r²SCAN+rVV10//rev-vdW-DF2 predicts that CHCHCHCHCHC_ad → CHCHCCHCHC_ad + H_ad on TiSi2(021) (C49 phase, Si termination, axes b > c > a) (remark: not checked against measurements; the surface itself rearranges) has a reaction energy (each species adsorbed separately) of -0.63 eV.
rev-vdW-DF2//r²SCAN+rVV10 gives the etch step *IrF3 + *F → IrF4(g) (the Ir is an adatom, and takes F from the terrace) on Ir(111) with 1.0 F/nm² on the terrace (periodic surface cell, 1.02 nm² in area) (remark: not checked against measurements) a reaction energy (to the adsorbed products, before desorption) of 0.55 eV and a reaction energy (to the adsorbed product in its lowest form found) of 0.52 eV.
rev-vdW-DF2 on r²SCAN+rVV10 geometries predicts that the reaction B-O + H2 → B-H + H-O of one molecule with one B-O bond in B/P co-doped amorphous silica (3 B and 2 P per 14 Si, Si28B6P4O75 supercell) (at one 1.35 Å bond chosen for a low-energy saddle point, where the B under attack has 3 O neighbours and the leaving O has 1 B and 1 Si, its other bond lying at 134° to this one) (remark: the same calculation in r2SCAN+rVV10 missed its lab check on reaction energies; the glass is a bond-switching model; the attacked bond doesn't fully break) has a reaction energy (from the free gas and the empty glass, negative if favourable) of 0.54 eV.
r²SCAN+rVV10//rev-vdW-DF2 predicts that the surface reaction HCN_ads → CN_ads + H_ads on single-crystal W(110) (remark: not checked against measurements) has a reaction energy (each species adsorbed separately) of -0.16 eV.
r²SCAN+rVV10//rev-vdW-DF2 predicts that the reaction Si3H8* → SiH3SiH2SiH2* + H* on Si-terminated hexagonal MoSi2(10-11) (remark: not checked against measurements; a bond is so stretched that an adsorbate may be little more than its pieces) has a reaction energy (each species adsorbed separately) of -1.50 eV.
optB88-vdW//rev-vdW-DF2 predicts that the reaction cyclo[CH2CH2CH2CH2CH2]* → cyclo[CH2CH2CH2CH2CH]* + H* on Al/Rh-terminated RhAl(110) (remark: not checked against measurements) has a reaction energy (each species adsorbed separately) of 0.50 eV.
r²SCAN+rVV10 predicts that the reaction [C2H3O2]* + RuCp2 → C5H5* + [C2H3O2]Ru(C5H5) (RuCp2 = bis(cyclopentadienyl)ruthenium) at a full inhibitor layer of acetic acid (bound by AcOH + OH* → C2H3O2* + H2O; 3.4 per nm²), less one molecule per cell, on amorphous SiO2 with 4.1 OH per nm² (1.45 nm² cell) (remark: not checked against measurements; one patch of a glass that a learned potential made; the slab has a lower form) has a reaction energy (from the separated reactants to the adsorbed products) of 1.32 eV and a reaction energy (from the separated reactants to the separated products) of 2.94 eV.
rev-vdW-DF2 gives the reaction AlCpCl* → Al(Cp)* + Cl* on Al-terminated θ-CuAl2(001) (remark: this method puts whole depositions too far uphill) a reaction energy (each species adsorbed separately) of 0.16 eV.
optB88-vdW//rev-vdW-DF2 gives the reaction CH3N(CH3)NH* → N(CH3)2* + NH* on N/Ti-terminated TiN(100) (remark: not checked against measurements) a reaction energy (each species adsorbed separately) of -0.56 eV.
r²SCAN+rVV10 gives the reaction Hf(NMe2)4 → Hf(NMe2)3* + NMe2* (Hf(NMe2)4 = tetrakis(dimethylamido)hafnium) at a full inhibitor layer of aniline (bound by aniline → C6H6N* + ½ H2; 2.0 per nm²), less one molecule per cell, on pristine Co(0001) (1.47 nm² of surface per supercell) (remark: not checked against measurements) a reaction energy (from the separated reactants to the adsorbed products) of -1.99 eV.
optB88-vdW//rev-vdW-DF2 predicts that the reaction CH3CH2CH3* → CH3CH2CH2* + H* on Ru/Si-terminated CsCl-type RuSi(110) (remark: not checked against measurements) has a reaction energy (each species adsorbed separately) of 0.62 eV.
rev-vdW-DF2 predicts that the reaction CH3C(O)NCH2* + O* → CH3C(O)NCH* + OH* on the Ni(111) surface (remark: not checked against measurements) has a reaction energy (each species adsorbed separately) of 0.28 eV.
ωB97M-V//r²SCAN+rVV10 gives the reaction Ru(C6H6)(chd·H)* + H2 → Ru(chd·H)(H2)* + C6H6 (with the co-reactant's H-H bond parted) on amorphous Si3N4 with 4.3 NH2 and 4.3 NH per nm², carrying the product of N-H* + Ru(C6H6)(chd) → N-Ru(C6H6)(chd·H)* (1.16 nm² of surface per supercell) (remark: not checked against measurements; its edge-sharing tetrahedra may be unusually reactive; one patch of a glass that a learned potential made; the precursor's own reaction is doubtful; the slab has a lower form) a reaction energy (from the separated reactants to the adsorbed products) of -0.48 eV, a reaction energy (from the separated reactants to the separated products) of 0.57 eV and a desorption energy of the gaseous product of 1.05 eV.
RPBE//r²SCAN+rVV10 gives the reaction Ru(dmbd)(CO)3 → C9H9O3Ru* + H* (by C-H scission; Ru(dmbd)(CO)3 = tricarbonyl(2,3-dimethylbutadiene)ruthenium) on pristine Pt(111) (1.07 nm² of surface per supercell) (remark: not checked against measurements; its electronic state is in doubt) a reaction energy (from the separated reactants to the adsorbed products) of 0.01 eV.
r²SCAN+rVV10 predicts that the reaction BH2* → BH* + H* (decomposition of an adsorbed fragment; the group's H moves to a surface C atom that is bonded to its site) at two bonded surface atoms (Si-BH2 and bare C) on otherwise H-terminated 4H-SiC(11-20) (slab model with a 1.07 nm² lateral cell) (remark: not checked against measurements; other bonds change too; the initial surface has a lower form; the surface rearranged as it relaxed) has a reaction energy of -0.03 eV.
RPBE//r²SCAN+rVV10 gives the reaction Cl* + H* → HCl(g) (recombinative desorption) at neighbouring atoms of two dimers in one row (Si-Cl and Si-H) on otherwise H-covered Si(001)-2×1, strained by −1.5% in its plane (2.29 nm² cell) (remark: not checked against measurements) a reaction energy (to the separated products) of 2.76 eV.
optB88-vdW//r²SCAN+rVV10 gives the reaction O-H* + Hf(NEtMe)4 → O-Hf(NEtMe)3* + HNEtMe (Hf(NEtMe)4 = tetrakis(ethylmethylamido)hafnium) at a full inhibitor layer of acetic acid (bound by AcOH + OH* → C2H3O2* + H2O; 6.7 per nm²), less one molecule per cell, on OH-terminated amorphous HfO2 (6.7 OH nm⁻²) (1.19 nm² of surface per supercell) (remark: not checked against measurements; a surface atom is drawn up, over an unknown barrier; one patch of a glass that a learned potential made; the separated products may be too high) a reaction energy (from the separated reactants to the separated products) of -1.11 eV.
r²SCAN+rVV10//rev-vdW-DF2 predicts that the surface reaction CH2CHCH2_ads → CH2CHCH_ads + H_ads on single-crystal Rh(211) (remark: not checked against measurements; the slab's lower magnetic state isn't used) has a reaction energy (each species adsorbed separately) of 0.17 eV.
r²SCAN+rVV10//rev-vdW-DF2 predicts that Ti(C6H6)2* → Ti(C6H6)* + C6H6* on Al-terminated γ-TiAl(110) (remark: this method puts whole depositions too far uphill; the energy of spin polarization is rev-vdW-DF2's; the slab's lower magnetic state isn't used) has a reaction energy (each species adsorbed separately) of -1.56 eV.
rev-vdW-DF2 predicts that the dissociation of adsorbed HCOOH into adsorbed COOH and H on F-precovered Mo(110) (7.1 F atoms per nm²) (slab area 1.12 × 10⁻¹⁴ cm² per cell) (remark: not checked against measurements; the layer rearranges into a higher form than its reference, and a lower one may exist) has a reaction energy (each species adsorbed separately) of -0.19 eV.
rev-vdW-DF2 predicts that the reaction cyclo[CH(CH2CH3)CH2CH2CH2CH2]* → cyclo[C(CH2CH3)CH2CH2CH2CH2]* + H* on Ni-terminated δ-Ni2Si(100) (axes b < a < c) (remark: not checked against measurements) has a reaction energy (each species adsorbed separately) of 0.36 eV.
RPBE//rev-vdW-DF2 gives dissociation of adsorbed AlH3Cl into AlH2Cl* and H* on Al-terminated Al3Ti(110) (remark: this method puts whole depositions too far uphill) a reaction energy (each species adsorbed separately) of -0.12 eV.
rev-vdW-DF2 predicts that the dissociation step Mo(NH)(CO)2(ad) → Mo(NH)(CO)(ad) + CO(ad) on β-Mo2N(001) with mixed Mo/N termination (remark: this method puts whole depositions too far uphill) has a reaction energy (each species adsorbed separately) of -0.02 eV.
r²SCAN+rVV10//rev-vdW-DF2 predicts that dissociation of adsorbed HCN into CH* and N* on Si-terminated NbSi2(10-12) (remark: not checked against measurements; the surface itself rearranges) has a reaction energy (each species adsorbed separately) of -0.76 eV.